SiCl3* dissociation to SiCl2* + Cl* at the (100) surface of rhodium by harmonic transition-state theory on optB88-vdW//rev-vdW-DF2 (remark: the same calculation in rev-vdW-DF2 missed its lab check on barriers) => log₁₀ of the forward rate constant kf (s⁻¹) at 200 °C 11.8, log₁₀ of the forward rate constant kf (s⁻¹) at 300 °C 11.9, log₁₀ of the forward rate constant kf (s⁻¹) at 400 °C 11.9, log10(k_rev/s⁻¹) at 300 °C, per site at unit coverages 4.3
CHC(O)CCHO* dissociation to CHCC(CH)O* + O* at the (100) surface of iridium by harmonic transition-state theory on optB88-vdW//rev-vdW-DF2 (remark: the same calculation in rev-vdW-DF2 missed its lab check on barriers; the barrier may be too low, as DFT didn't follow the whole path) => log₁₀ of the forward rate constant kf (s⁻¹) at 200 °C 2.4, log₁₀ of the forward rate constant kf (s⁻¹) at 300 °C 4.3, log₁₀ of the forward rate constant kf (s⁻¹) at 400 °C 5.7, log10(k_rev/s⁻¹) at 300 °C, per site at unit coverages 4.9
the reaction Ru(hfac)2(CO)2* → Ru(hfac)(CO)2* + hfac* on Ru(0001) precovered with 3.8 NH per nm², 1.59 nm² cell, hfac: hexafluoroacetylacetonate by harmonic transition-state theory on optB88-vdW//rev-vdW-DF2 (remark: the same calculation in rev-vdW-DF2 missed its lab check on clean surfaces' barriers; DFT didn't follow the whole path; may be too fast, as any rise to the separated fragments isn't counted) => log₁₀ of the forward rate constant kf (s⁻¹) at 200 °C 6.5, log₁₀ of the forward rate constant kf (s⁻¹) at 300 °C 7.9, log₁₀ of the forward rate constant kf (s⁻¹) at 400 °C 8.8